First-principles data

crystal & system & functional & remark & result \\
\hline
transition state of the gas-phase reaction Si(CH3)2(N(CH3)2)2 + SiH(OSiH3)3 → SiH(CH3)2(N(CH3)2) + Si(OSiH3)3(N(CH3)2) & singlet path; second reactant: a molecular model of a hydride; surface modeled: silica & ωB97X-D3(BJ) & - & distance between the Si and N atoms of the bond being made 1.79 angstrom; BO_Mayer(Si–N) of the forming bond 0.91 \\
intermediate in the aqueous cleavage of the Si-N bond of Si(NHSiH3)2(OH)-NHSiH3 (a cluster model of silicon nitride) by HCl & 3 further explicit waters, etchant at 1 mol/L, its parts already together, associative path; at this point: adduct & B3LYP-D4/C-PCM & - & distance between the central Si and the leaving N 1.926 angstrom; length of the new Si-Cl bond 2.481 angstrom; angle of the new bond relative to the bond to the leaving group 174 deg \\
transition state of the gas-phase reaction MoOCl4 + Si(NH2)(OSiH3)3 → Mo(OSi(OSiH3)3)(NH2)Cl4 & singlet path; second reactant: a molecular model of an amino group on oxide; surface modeled: silicon oxynitride & ωB97X-V & - & breaking Si–N bond length 2.20 angstrom; Mayer bond order of the breaking Si–N bond 0.45; distance between the Mo and N atoms of the bond being made 2.08 angstrom; BO_Mayer(Mo–N) of the forming bond 0.91; distance between the Si and O atoms of the bond being made 1.76 angstrom; BO_Mayer(Si–O) of the forming bond 0.75 \\
first Si-N cleavage intermediate (silicon nitride cluster model Si(NH2)(OH)2-NHSiH3, etchant H3PO4, aqueous) & 3 further explicit waters, etchant at 1 mol/L, associative path; at this point: adduct & B3LYP-D4/C-PCM & - & distance between the central Si and the leaving N 1.728 angstrom \\
SiF3-N(SiH3)2(aq) & initial state, bond at the dash not yet attacked & B3LYP-D4/C-PCM & - & distance between the central Si and the leaving N 1.675 angstrom \\
initial intermediate in the rupture of the Si-N bond of Si(NH2)2F-NH2, a molecular model of silicon nitride, by the OH⁻ anion in water & 3 further explicit waters, etchant at 1 mol/L, associative path; at this point: adduct & B3LYP-D4/C-PCM & - & distance between the central Si and the leaving N 1.781 angstrom; length of the new Si-O bond 1.793 angstrom; angle of the new bond relative to the bond to the leaving group 92 deg \\
sixth transition state in the aqueous cleavage of the Si-N bond of Si(NH2)3-NHSiF3 (a cluster model of silicon nitride) by water (helped by H3PO4) & 3 further explicit waters, etchant at 1 mol/L, associative path; at this point: Si-N breaks & B3LYP-D4/C-PCM & - & distance between the central Si and the leaving N 2.639 angstrom; magnitude of the imaginary vibrational frequency 57 1/cm \\
transition structure for the gas-phase addition of HN(CH3)2 to the NHSiH2NHSiH2 ring to form CH3N(CH3)SiH2NHSiH2NH2 & singlet path; second reactant: a molecular model of a silazane ring of two Si; surface modeled: silicon nitride & ωB97X-D3(BJ) & - & distance between the Si and N atoms of the bond being made 1.86 angstrom; BO_Mayer(Si–N) of the forming bond 0.74 \\
first transition state in the aqueous cleavage of the Si-N bond of Si(NH2)2F-NH2 (a cluster model of silicon nitride) by HF with H3O⁺ & 3 further explicit waters, etchant at 1 mol/L, its parts already together, associative path; at this point: Si-F forms and 3 H transfers & B3LYP-D4/C-PCM & - & distance between the central Si and the leaving N 1.679 angstrom; magnitude of the imaginary vibrational frequency 136 1/cm; internuclear distance of the nascent Si–F bond 2.433 angstrom; bond angle between the attacking and departing groups 79 deg \\
intermediate in the aqueous cleavage of the Si-N bond of Si(OSiH3)2(OH)-NHSiH3 (a cluster model of silicon oxynitride) by HF with H3O⁺ & 3 further explicit waters, etchant at 1 mol/L, its parts already together, associative path; at this point: adduct & B3LYP-D4/C-PCM & - & distance between the central Si and the leaving N 1.968 angstrom; length of the new Si-F bond 1.707 angstrom; angle of the new bond relative to the bond to the leaving group 178 deg \\
the third intermediate in the aqueous cleavage of the Si-N bond of Si(NHSiH3)(NH2)2-NHSiH3 (a cluster model of silicon nitride) by water & 3 further explicit waters, in pure water, associative path; at this point: adduct & B3LYP-D4/C-PCM & - & distance between the central Si and the leaving N 2.111 angstrom; length of the new Si-O bond 1.609 angstrom; angle of the new bond relative to the bond to the leaving group 91 deg \\
second transition state in the aqueous cleavage of the Si-N bond of Si(NHSiH3)2F-NHSiH3 (a cluster model of silicon nitride) by F⁻ with NH4⁺ & 3 further explicit waters, etchant at 1 mol/L, its parts already together, associative path; at this point: H transfer & B3LYP-D4/C-PCM & - & distance between the central Si and the leaving N 1.822 angstrom; magnitude of the imaginary vibrational frequency 1012 1/cm \\
TS2 for NH3-assisted Si–N hydrolysis of Si(NH2)3-N(SiH3)2 (Si3N4 cluster model) in water & 3 further explicit waters, etchant at 1 mol/L, associative path; at this point: H transfer & B3LYP-D4/C-PCM & - & distance between the central Si and the leaving N 1.793 angstrom; magnitude of the imaginary vibrational frequency 1044 1/cm \\
TS2 for H3PO4-assisted Si–N hydrolysis of SiF3-NHSiH3 (Si3N4 cluster model) in water & 3 further explicit waters, etchant at 1 mol/L, associative path; at this point: 2 H transfers & B3LYP-D4/C-PCM & - & distance between the central Si and the leaving N 1.781 angstrom; magnitude of the imaginary vibrational frequency 891 1/cm \\
sixth transition state in the aqueous cleavage of the Si-N bond of Si(NH2)3-NHSi(NH2)3 (a cluster model of silicon nitride) by acid hydrolysis with H3O⁺ & 3 further explicit waters, etchant at 1 mol/L, associative path; at this point: Si-N breaks & B3LYP-D4/C-PCM & - & distance between the central Si and the leaving N 2.931 angstrom; magnitude of the imaginary vibrational frequency 63 1/cm \\
gaseous Si(NHtBu)⁺ & singlet, cation of: (tert-butylamido)silicon & ωB97X-D3(BJ) & - & d(Si–N) 1.647 angstrom \\
third intermediate in the aqueous cleavage of the Si-N bond of Si(NH2)3-NHSi(NH2)3 (a cluster model of silicon nitride) by acid hydrolysis with H3O⁺ & 3 further explicit waters, etchant at 1 mol/L, associative path; at this point: adduct & B3LYP-D4/C-PCM & - & distance between the central Si and the leaving N 1.735 angstrom; length of the new Si-O bond 1.674 angstrom; angle of the new bond relative to the bond to the leaving group 118 deg \\
TS2 for cleavage of the Si–N bond of Si(NHSiH3)2(NH2)–NHSiH3 (silicon nitride cluster model) by aqueous H3PO4 & 3 further explicit waters, etchant at 1 mol/L, associative path; at this point: H transfer & B3LYP-D4/C-PCM & - & distance between the central Si and the leaving N 1.815 angstrom; magnitude of the imaginary vibrational frequency 860 1/cm \\
gaseous Si(NMe2)(OH)⁺ & doublet, cation of: (dimethylamido)(hydroxo)silicon & ωB97X-D3(BJ) & - & d(Si–N) 1.639 angstrom; d(Si–O) 1.592 angstrom; nitrogen–silicon–oxygen angle 118 deg \\
first intermediate in the aqueous cleavage of the Si-N bond of SiF-NH at a corner of the cage Si4(NH)6, whose other corners bear H (a cluster model of silicon nitride) by water & 3 further explicit waters, in pure water, associative path; at this point: adduct & B3LYP-D4/C-PCM & - & distance between the central Si and the leaving N 1.758 angstrom; length of the new Si-O bond 1.677 angstrom; angle of the new bond relative to the bond to the leaving group 121 deg \\
the fourth intermediate in the aqueous cleavage of the Si-N bond of Si(NHSiH3)2F-NHSiH3 (a cluster model of silicon nitride) by HF with HCl & 3 further explicit waters, etchant at 1 mol/L, its parts already together, associative path; at this point: adduct & B3LYP-D4/C-PCM & - & distance between the central Si and the leaving N 1.979 angstrom; length of the new Si-O bond 1.764 angstrom; angle of the new bond relative to the bond to the leaving group 90 deg \\
second transition state (TS2) for breaking the Si-N bond of the Si3N4 model cluster Si(NHSiH3)2(NH2)-NHSiH3 with HF2⁻(aq) & 3 further explicit waters, etchant at 1 mol/L, associative path; at this point: 2 H transfers & B3LYP-D4/C-PCM & - & distance between the central Si and the leaving N 1.851 angstrom; magnitude of the imaginary vibrational frequency 241 1/cm \\
gaseous Si(NiPr2)⁺ & singlet, cation of: (diisopropylamido)silicon & ωB97X-D3(BJ) & - & d(Si–N) 1.655 angstrom \\
TS3 (Si–N bond cleavage, Si nitride model cluster Si(NH2)3-NH2, aqueous NH2O⁻ etchant) & 3 further explicit waters, etchant at 1 mol/L, associative path; at this point: Si-N breaks & B3LYP-D4/C-PCM & - & distance between the central Si and the leaving N 2.768 angstrom; magnitude of the imaginary vibrational frequency 104 1/cm \\
the second intermediate in the aqueous cleavage of the Si-N bond of Si(NH2)3-NHSi(OH)3 (a cluster model of silicon nitride) by HF with H3O⁺ & 3 further explicit waters, etchant at 1 mol/L, its parts already together, associative path; at this point: adduct & B3LYP-D4/C-PCM & - & distance between the central Si and the leaving N 1.791 angstrom \\
the first intermediate in the aqueous cleavage of the Si-N bond of Si(OSiH3)3-NHSiH3 (a cluster model of silicon oxynitride) by HF & 3 further explicit waters, etchant at 1 mol/L, associative path; at this point: adduct & B3LYP-D4/C-PCM & - & distance between the central Si and the leaving N 1.745 angstrom; length of the new Si-F bond 1.768 angstrom; angle of the new bond relative to the bond to the leaving group 88 deg \\
TS1 for H3PO4-assisted Si–N hydrolysis of Si(NHSiH3)2F-NHSiH3 (Si3N4 cluster model) in water & 3 further explicit waters, etchant at 1 mol/L, associative path; at this point: Si-O forms & B3LYP-D4/C-PCM & the vibrations don't confirm a saddle & distance between the central Si and the leaving N 1.722 angstrom; magnitude of the imaginary vibrational frequency 30 1/cm; internuclear distance of the nascent Si–O bond 2.695 angstrom; bond angle between the attacking and departing groups 76 deg \\
gaseous Si(NMe2)2 & name: bis(dimethylamido)silicon & ωB97X-D3(BJ) & - & central atom–ligand distance d(Si–N) 1.727 angstrom; N-Si-N bond angle 105 deg \\
first transition state in the aqueous cleavage of the Si-N bond of Si(OH)3-N(SiH3)2 (a cluster model of silicon nitride) by water (helped by ethylenediamine) & 3 further explicit waters, etchant at 1 mol/L, associative path; at this point: Si-O forms and H transfer & B3LYP-D4/C-PCM & - & distance between the central Si and the leaving N 1.748 angstrom; magnitude of the imaginary vibrational frequency 148 1/cm; internuclear distance of the nascent Si–O bond 2.087 angstrom; bond angle between the attacking and departing groups 86 deg \\
gas-phase ligand exchange SiH2Cl2 + Al(N(CH3)2)3 → SiHCl2N(CH3)2 + AlH(N(CH3)2)2 & - & ωB97X-D3(BJ) & - & r(Si–N) for the bond formed in the first product 1.69 angstrom; Si–N Mayer bond order in the first product (new bond) 1.24; first product's Hirshfeld charge on silicon 0.37 e; d(Al–H) of the new bond in the second product 1.58 angstrom; MBO of the newly formed Al–H bond in product 2 0.98; Hirshfeld atomic charge of Al in the second reaction product 0.53 e \\
the sixth transition state in the aqueous cleavage of the Si-N bond of Si(NH2)3-NHSiH3 (a cluster model of silicon nitride) by H3PO4 with H3O⁺ & 3 further explicit waters, etchant at 1 mol/L, its parts already together, associative path; at this point: Si-N breaks & B3LYP-D4/C-PCM & - & distance between the central Si and the leaving N 3.002 angstrom; magnitude of the imaginary vibrational frequency 75 1/cm \\
first transition state in the aqueous cleavage of the Si-N bond of Si(OH)3-NHSiH3 (a cluster model of silicon nitride) by HF with HCl & 3 further explicit waters, etchant at 1 mol/L, its parts already together, associative path; at this point: Si-F forms and H transfer & B3LYP-D4/C-PCM & - & distance between the central Si and the leaving N 1.884 angstrom; magnitude of the imaginary vibrational frequency 211 1/cm; internuclear distance of the nascent Si–F bond 2.328 angstrom; bond angle between the attacking and departing groups 172 deg \\